First-principles data

interstitial oxygen near the interface between amorphous Al$_2$O$_3$ and the underlying amorphous InGaZn$_4$O$_7$, 5.7 Å deep in amorphous InGaZn$_4$O$_7$ measured from interface 1, +1 state with 1 Ga and 2 Zn neighbours, -2 state with 3 Ga neighbours, E$_F$ = E$_{VBM}$ of a-InGaZn$_4$O$_7$, relative to free O$_2$ molecules by HSE06 hybrid DFT (remark: one site in one model; includes a wider rearrangement of the stack; the defect moves or rebonds away from this site; not converged with the cell's size; its depth differs with its charge; not checked against measurements) => formation energy (q = -2) 4.26 eV
V_O near the HfO$_2$/GaN(0001) interface, GaN(000$\bar{1}$)/a-HfO$_2$, N face, interface 2, 3.5 Å into a-HfO$_2$, site coordinated by 4 Hf, Fermi energy at the GaN valence-band edge, vs. O$_2$ molecules by HSE06 hybrid DFT (remark: one site in one model; includes a wider rearrangement of the stack; a nearby site is lower; a lower state of another sort isn't counted; not converged with the cell's size; a lower structure may be missing; not checked against measurements) => formation energy (q = +2) -1.80 eV
Si vacancy near the interface of nitrided SiO2 on Si0.75Ge0.25(110) strained to Si, 8.5 Å deep on the Si$_{0.75}$Ge$_{0.25}$ side of interface 1, 3 Ge + 1 Si nearest neighbours, E$_F$ = E$_{VBM}$(Si$_{0.75}$Ge$_{0.25}$), referenced to elemental Si by HSE06 hybrid DFT (remark: one site in one model; not checked against measurements) => formation energy (q = +2) 3.75 eV, formation energy (q = +1) 3.51 eV, formation energy (q = 0) 3.39 eV, formation energy (q = -1) 3.91 eV, formation energy (q = -2) 4.72 eV, formation energy (q = -3) 5.86 eV
SiH$_3$SiH$_2$SiH$_2$ adsorbed on Ni/Si-terminated NiSi(111) precovered with 1.3 iPr-amd per nm², 1.54 nm² cell, iPr-amd: N,N'-diisopropylacetamidinate by RPBE//rev-vdW-DF2 (remark: the same calculation in rev-vdW-DF2 missed its lab check on clean surfaces) => formation energy relative to SiH$_4$(g) and H$_2$(g) 0.82 eV
Al(CH3)2Cp adsorbed on Al/Cu-terminated θ-CuAl2(101) by optB88-vdW//rev-vdW-DF2 (remark: the same calculation in rev-vdW-DF2 missed its lab check) => formation energy (against Al(CH3)2Cp(g)) -1.30 eV, formation energy referenced to solid Al and gas-phase CH$_4$ and H$_2$ 5.54 eV
one added water molecule, intact or split into two hydroxyls, in amorphous Ga-Zn oxide (Ga:Zn = 1:2), at a site beside a void where it rests at charge 0 as two hydroxyls, with O bonded to Zn at 1.98 Å, Zn at 2.00 Å, Zn at 2.11 Å, and O bonded to Zn at 1.89 Å, Zn at 1.94 Å, Zn at 2.22 Å, Fermi level at the conduction band minimum, against water vapour by HISS (remark: a learned potential made the glass; not checked against measurements, and a related check on crystals missed; without dispersion; one site in one model) => defect formation energy, q = 0 -1.37 eV
interstitial oxygen near the interface between amorphous Al$_2$O$_3$ and the underlying amorphous InGaZnO$_4$, 4.1 Å into the amorphous InGaZnO4 from interface 2, bonded to 1 Ga + 1 O + 1 Zn at charge 0, bonded to 1 Al + 2 In + 1 Zn at charge -2, Fermi level at the VBM of amorphous InGaZnO4, against O2 molecules by HISS (remark: one site in one model; includes a wider rearrangement of the stack; not converged with the cell's size; its depth differs with its charge; not checked against measurements) => formation energy (q = -2) 4.86 eV
H adatom on Al/Co-terminated CoAl(110) pre-dosed with Al(CH$_3$) at 6.6 nm⁻², A = 0.91 nm² by RPBE//rev-vdW-DF2 (remark: the same calculation in rev-vdW-DF2 missed its lab check on clean surfaces) => formation energy referenced to gas-phase H$_2$ -0.33 eV, ΔΔE_ads vs. clean surface (positive = weaker binding) 0.27 eV
SiH3SiH2 adsorbed on Si-terminated TaSi2(10-12) precovered with 7.9 Br per nm², 1.53 nm² cell by r2SCAN+rVV10//rev-vdW-DF2 (remark: the same calculation in rev-vdW-DF2 missed its lab check on clean surfaces; the surface itself rearranges; an adsorbed state may be short-lived; the layer has a lower arrangement that the search missed; may include a further rebuilding of the surface) => formation energy relative to SiH$_4$(g) and H$_2$(g) 0.66 eV
C$_2$H$_5$ adsorbed on I-precovered Ir(111) with 4.8 I atoms per nm², A = 1.03 nm² by RPBE//rev-vdW-DF2 (remark: the same calculation in rev-vdW-DF2 missed its lab check on clean surfaces) => formation energy relative to CH$_4$(g) and H$_2$(g) 2.30 eV, ΔΔE_ads vs. clean surface (positive = weaker binding) 0.72 eV
Ga vacancy near the Al$_2$O$_3$/As-terminated In$_{0.5}$Ga$_{0.5}$As(001) interface, 2.4 Å into the In0.5Ga0.5As from interface 1, the upper As-terminated (001) face of In0.5Ga0.5As against Al2O3, at a site bonded to 4 As, Fermi level at the VBM of In0.5Ga0.5As, against α-Ga by HSE06 hybrid DFT (remark: one site in one model; includes a wider rearrangement of the stack; not converged with the cell's size; a hybrid's energy for a metal is a doubtful reference; not checked against measurements) => formation energy (q = -1) 1.88 eV, formation energy (q = -3) 3.42 eV
atomic O adsorbed on Rh(211) precovered with 3.7 CHC per nm², 1.07 nm² cell by optB88-vdW//rev-vdW-DF2 (remark: the same calculation in rev-vdW-DF2 missed its lab check on clean surfaces) => formation energy relative to H$_2$O(g) and H$_2$(g) 0.38 eV, ΔΔE_ads vs. clean surface (positive = weaker binding) 0.34 eV
vacant Si site near the boundary between HfSiO$_4$ and a Si(001) substrate, interface 1, upper Si (001) face/HfSiO$_4$, 1.8 Å on the Si side, 4 Si coordination at the site, E$_F$ = E$_V$ of Si, vs. Si by HSE06 hybrid DFT (remark: one site in one model; a nearby site is lower; a lower state of another sort isn't counted; the defect moves or rebonds away from this site; not checked against measurements) => formation energy (q = +2) 2.26 eV
CH3CH(CH2)CH3 adsorbed on Al-terminated Al3Ta(110) precovered with 17.2 Al per nm², 1.4 nm² cell by RPBE//rev-vdW-DF2 (remark: the same calculation in rev-vdW-DF2 missed its lab check on clean surfaces; the surface itself rearranges) => formation energy relative to CH$_4$(g) and H$_2$(g) 3.36 eV, ΔΔE_ads vs. clean surface (positive = weaker binding) 0.24 eV
CH2CCHCC adsorbed on Al/Cu-terminated η2-CuAl(001) (axes b < c < a) by r2SCAN+rVV10//rev-vdW-DF2 (remark: the same calculation in rev-vdW-DF2 missed its lab check) => formation energy relative to CH$_4$(g) and H$_2$(g) 7.61 eV
SiH3SiH2SiH2 adsorbed on Si-terminated CoSi2(111) precovered with 9.0 Cl per nm², 1.12 nm² cell by optB88-vdW//rev-vdW-DF2 (remark: the same calculation in rev-vdW-DF2 missed its lab check on clean surfaces; the surface itself rearranges; the layer rearranges into a higher form than its reference, and a lower one may exist; may include a further rebuilding of the surface) => formation energy relative to SiH$_4$(g) and H$_2$(g) 0.40 eV
NH$_2$ adsorbed on a (110) molybdenum surface already carrying 2.3 acetylacetonate groups per square nanometer, 1.75 nm² cell, acac: acetylacetonate by rev-vdW-DF2 (remark: this method missed its lab check on clean surfaces; the layer rearranges into a lower form than its reference) => formation energy relative to NH$_3$(g) and H$_2$(g) -1.07 eV
a-Ga$_2$O$_3$:F_i, site where it relaxes to a fluoride ion in charge state -1, F coordinated to two Ga atoms at 1.86 and 1.99 Å, E$_F$ at the CBM, relative to ½F$_2$ by r2SCAN meta-GGA (remark: a learned potential made the glass; not checked against measurements; one site in one model) => defect formation energy, q = -1 -4.05 eV
H adatom on Al/Rh-terminated RhAl(110) pre-dosed with CH$_3$ at 8.9 nm⁻², A = 1.01 nm² by rev-vdW-DF2 (remark: this method missed its lab check on clean surfaces) => formation energy referenced to gas-phase H$_2$ -0.12 eV, ΔΔE_ads vs. clean surface (positive = weaker binding) 0.38 eV
adsorbed Al(CH$_2$CHCH$_2$)I on Al-terminated NiAl(100) by optB88-vdW//rev-vdW-DF2 (remark: the same calculation in rev-vdW-DF2 missed its lab check) => formation energy referenced to solid Al and gas-phase CH$_4$, HI and H$_2$ -0.51 eV
interstitial oxygen near the interface between amorphous Al$_2$O$_3$ and the underlying amorphous In$_3$GaZn$_2$O$_8$, 6.2 Å into the amorphous In3GaZn2O8 from interface 2, bonded to 1 In + 2 O at charge +2, bonded to 2 In + 1 Zn at charge -2, Fermi level at the VBM of amorphous In3GaZn2O8, against O2 molecules by HSE06 hybrid DFT (remark: one site in one model; the defect moves or rebonds away from this site; its depth differs with its charge; not checked against measurements) => formation energy (q = -1) 2.61 eV
CHCC adsorbed on Al/Ir-terminated IrAl(110) precovered with 15.6 Al per nm², 1.02 nm² cell by optB88-vdW//rev-vdW-DF2 (remark: the same calculation in rev-vdW-DF2 missed its lab check on clean surfaces; the surface itself rearranges) => formation energy relative to CH$_4$(g) and H$_2$(g) 4.74 eV, ΔΔE_ads vs. clean surface (positive = weaker binding) -0.51 eV
interstitially incorporated O close to where an amorphous Al$_2$O$_3$ film meets bixbyite-phase In$_2$O$_3$(001), 0.0 Å into the amorphous Al2O3 from interface 2, bonded to 2 Al + 1 O at charge +2, bonded to 4 In at charge -2, Fermi level at the VBM of bixbyite In2O3, against O2 molecules by HSE06 hybrid DFT (remark: one site in one model; the defect moves or rebonds away from this site; not checked against measurements) => formation energy (q = -2) 6.58 eV
Zn-on-Hf substitutional defect near the amorphous HfO$_2$/amorphous InGa$_3$Zn$_2$O$_8$ heterointerface, interface 2, 5.6 Å into amorphous HfO$_2$, O coordination 7, Fermi energy at the top of the a-InGa$_3$Zn$_2$O$_8$ valence band, referenced to hcp Zn and hcp Hf by HSE06 hybrid DFT (remark: one site in one model; includes a wider rearrangement of the stack; not converged with the cell's size; a hybrid's energy for a metal is a doubtful reference; not checked against measurements) => formation energy (q = 0) 9.04 eV, formation energy (q = -1) 10.60 eV
HCOO adsorbed on Ru(0001) precovered with 5.9 O per nm², 1.02 nm² cell by rev-vdW-DF2 (remark: this method missed its lab check on clean surfaces) => ΔE$_f$ (vs. H$_2$O(g), CH$_4$(g), H$_2$(g)) 0.83 eV, ΔΔE_ads vs. clean surface (positive = weaker binding) 0.16 eV
O interstitial near the Si$_2$N$_2$O–Si(001) interface, 4.4 Å into amorphous Si$_2$N$_2$O from interface 1, bonded to 2 Si at charge 0 and to 3 Si at charge -2, E$_F$ at the Si VBM, O$_2$ molecule reference by HISS (remark: one site in one model; not converged with the cell's size; not checked against measurements) => formation energy (q = -2) 1.50 eV
interstitial boron near the interface between amorphous SiO$_2$ and the underlying amorphous InGaZnO$_4$, 0.6 Å into the amorphous SiO2 from interface 2, bonded to 3 O at charge +3, bonded to 3 O at charge +1, Fermi level at the VBM of amorphous InGaZnO4, against α-rhombohedral B by r2SCAN meta-GGA (remark: one site in one model; not converged with the cell's size; not checked against measurements) => formation energy (q = +2) -2.97 eV, formation energy (q = +1) -2.02 eV
interstitial C near the interface of SiO2 on the polar faces of 4H-SiC (model 3), 4.9 Å into the amorphous SiO2 from interface 1, the Si face, (0001), of 4H-SiC against SiO2, bonded to 1 O + 1 Si at charge +2, bonded to 1 O + 2 Si at charge -1, Fermi level at the VBM of 4H-SiC, against graphite by HSE06 hybrid DFT (remark: one site in one model; includes a wider rearrangement of the stack; not checked against measurements) => formation energy (q = 0) 4.80 eV, formation energy (q = -1) 7.45 eV
cyclo[CH$_2$CH$_2$CH$_2$CHCHCH]* on Si/Ti-terminated C54-type TiSi$_2$ (131) (cell axes a < b < c) by optB88-vdW//rev-vdW-DF2 (remark: the same calculation in rev-vdW-DF2 missed its lab check) => formation energy relative to CH$_4$(g) and H$_2$(g) 4.34 eV
O_i defect in amorphous In-Ga-Zn oxide, cation ratio In:Ga:Zn = 2:1:3, at a site where it rests at charge 0 as a peroxide ion, with O bonded to Zn at 1.95 Å, Zn at 2.13 Å, In at 2.24 Å, and O bonded to Zn at 2.02 Å, Ga at 2.16 Å, Zn at 2.47 Å, Fermi level at the conduction band minimum, against ½O2 by HISS (remark: a learned potential made the glass; not checked against measurements, and a related check on crystals missed; one site in one model) => defect formation energy, q = -2 -1.72 eV
V_Al near the Al$_{0.5}$Ga$_{0.5}$N/GaN(0001) interface, with the Al$_{0.5}$Ga$_{0.5}$N pseudomorphic, 6.0 Å into the Al0.5Ga0.5N from interface 2, the N face, (000-1), of GaN against Al0.5Ga0.5N, at a site bonded to 4 N, Fermi level at the VBM of GaN, against fcc Al by r2SCAN meta-GGA (remark: one site in one model; the defect moves or rebonds away from this site; not checked against measurements) => formation energy (q = +2) 9.86 eV
adsorbed COOH on Al-terminated Ni$_2$Al$_3$(10$\bar{1}$1) by rev-vdW-DF2 (remark: this method missed its lab check) => ΔE$_f$ (vs. H$_2$O(g), CH$_4$(g), H$_2$(g)) 0.50 eV